Within r2SCAN with independent particles and HSE06's gap, at long wavelengths, Ba3SeO6 (R-3) (gap: HSE06, wavelength: 198, thickness: 500) is found to have a n(0) (IPA) of 1.93 and an IPA birefringence Δn(0) in the static limit of 0.012.

Within r2SCAN with independent particles and HSE06's gap, at long wavelengths, ZrCu2Sr2Se5 (C2/m, monoclinic) (gap: HSE06, wavelength: 589, thickness: 500) is found to have a n(0) (IPA) of 2.954 and an IPA birefringence Δn(0) in the static limit of 0.379.

Pr2O2Te (I4/mmm) (gap: HSE06, wavelength: 589, thickness: 500) was studied in r2SCAN with independent particles and HSE06's gap, at long wavelengths, where its n(0) (IPA) equals 2.48 and its IPA birefringence Δn(0) in the static limit equals 0.187.

pseudocubic Si3P4 (P-43m, cubic) (gap: own, wavelength: 589, thickness: 500) was studied in r2SCAN with independent particles and r2SCANh's gap, at long wavelengths, where its n(0) (IPA) equals 3.293 and its IPA birefringence Δn(0) in the static limit equals 0.000.

Within r2SCAN with independent particles and HSE06's gap, at long wavelengths, Al2GeO4 (Ama2, orthorhombic) (gap: HSE06, wavelength: 589, thickness: 500) is found to have a n(0) (IPA) of 1.75 and an IPA birefringence Δn(0) in the static limit of 0.091.

copper metavanadate (CuV2O6) (P-1, triclinic) (gap: HSE06, wavelength: 193, thickness: 500) was studied in r2SCAN with independent particles and HSE06's gap, at long wavelengths, where its n(0) (IPA) equals 2.09 and its IPA birefringence Δn(0) in the static limit equals 0.259.

Within r2SCAN with independent particles and r2SCANh's gap, at long wavelengths, TiGe2O6 (P4_2/mnm, tetragonal) (gap: own, wavelength: 589, thickness: 500) is found to have a n(0) (IPA) of 2.131 and an IPA birefringence Δn(0) in the static limit of 0.142.

zircon lutetium orthovanadate (gap: HSE06, wavelength: 589, thickness: 500) was studied in r2SCAN with independent particles and HSE06's gap, at long wavelengths, where its n(0) (IPA) equals 2.07 and its IPA birefringence Δn(0) in the static limit equals 0.159.

double perovskite WFeCa2O6 (P2_1/c, monoclinic) (gap: own, wavelength: 500, thickness: 500) was studied in r2SCAN+U with independent particles and r2SCAN+U's gap, at long wavelengths, where its n(0) (IPA) equals 2.26 and its IPA birefringence Δn(0) in the static limit equals 0.093.

Within r2SCAN with independent particles and HSE06's gap, at long wavelengths, pyrite-type zinc diselenide (Pa-3, cubic) (gap: HSE06, wavelength: 589, thickness: 500) is found to have a n(0) (IPA) of 3.03 and an IPA birefringence Δn(0) in the static limit of 0.000.

Within r2SCAN with independent particles and HSE06's gap, at long wavelengths, BeCu2GeS4 (I-4, tetragonal) (gap: HSE06, wavelength: 589, thickness: 500) is found to have a n(0) (IPA) of 2.611 and an IPA birefringence Δn(0) in the static limit of 0.019.

Within r2SCAN with independent particles and HSEsol's gap, at long wavelengths, TaCu3Te3S (R3m, rhombohedral) (gap: own, wavelength: 589, thickness: 500) is found to have a n(0) (IPA) of 2.875 and an IPA birefringence Δn(0) in the static limit of 0.124.

Within r2SCAN with independent particles and r2SCANh's gap, at long wavelengths, HoKO2 (R-3m, rhombohedral) (gap: own, wavelength: 589, thickness: 500) is found to have a n(0) (IPA) of 1.82 and an IPA birefringence Δn(0) in the static limit of 0.071.

Within r2SCAN with independent particles and HSE06's gap, at long wavelengths, Rb2HfO3 (Cmcm) (gap: HSE06, wavelength: 589, thickness: 500) is found to have a n(0) (IPA) of 1.749 and an IPA birefringence Δn(0) in the static limit of 0.044.

Within r2SCAN with independent particles and HSE06's gap, at long wavelengths, Ta6Sr4O19 (I23, cubic) (gap: HSE06, wavelength: 589, thickness: 500) is found to have a n(0) (IPA) of 1.99 and an IPA birefringence Δn(0) in the static limit of 0.000.

Within r2SCAN with independent particles and G0W0's gap, at long wavelengths, MgBa2H6 (P-3m1, trigonal) (gap: G0W0, wavelength: 589, thickness: 500) is found to have a n(0) (IPA) of 1.95 and an IPA birefringence Δn(0) in the static limit of 0.017.

barite-type barium chromate (gap: HSE06, wavelength: 589, thickness: 500) was studied in r2SCAN with independent particles and HSE06's gap, at long wavelengths, where its n(0) (IPA) equals 2.023 and its IPA birefringence Δn(0) in the static limit equals 0.041. When it is measured, the refractive index is 1.96 (hashemite, at 589 nm, orthorhombic).

Within r2SCAN+U with independent particles and HSE06's gap, at long wavelengths, PtVO4 (I41md) (gap: HSE06, wavelength: 589, thickness: 500) is found to have a n(0) (IPA) of 2.913 and an IPA birefringence Δn(0) in the static limit of 0.162.

Within r2SCAN with independent particles and HSE06's gap, at long wavelengths, strontium gallate (SrGa2O4) (P2_1/c, monoclinic) (gap: HSE06, wavelength: 589, thickness: 500) is found to have a n(0) (IPA) of 1.735 and an IPA birefringence Δn(0) in the static limit of 0.030.

CdMg2Te3 (Cc, monoclinic) (gap: HSE06, wavelength: 589, thickness: 30) was studied in r2SCAN with independent particles and HSE06's gap, at long wavelengths, where its n(0) (IPA) equals 2.39 and its IPA birefringence Δn(0) in the static limit equals 0.008.

Within r2SCAN with independent particles and HSE06's gap, at long wavelengths, Ba3SiO5 (I4/mcm) (gap: HSE06, wavelength: 589, thickness: 500) is found to have a n(0) (IPA) of 1.844 and an IPA birefringence Δn(0) in the static limit of 0.008.

Within r2SCAN+U with independent particles and HSE06's gap, at long wavelengths, LiMnTiO4 (Imma) (gap: HSE06, wavelength: 589, thickness: 50) is found to have a n(0) (IPA) of 2.12 and an IPA birefringence Δn(0) in the static limit of 0.231.

copper tantalum telluride (Cu3TaTe4) (P-43m, cubic) (gap: own, wavelength: 589, thickness: 500) was studied in r2SCAN with independent particles and HSEsol's gap, at long wavelengths, where its n(0) (IPA) equals 2.999 and its IPA birefringence Δn(0) in the static limit equals 0.000.

YLi3S3 (R-3, rhombohedral) (gap: G0W0, wavelength: 193, thickness: 500) was studied in r2SCAN with independent particles and G0W0's gap, at long wavelengths, where its n(0) (IPA) equals 2.02 and its IPA birefringence Δn(0) in the static limit equals 0.018.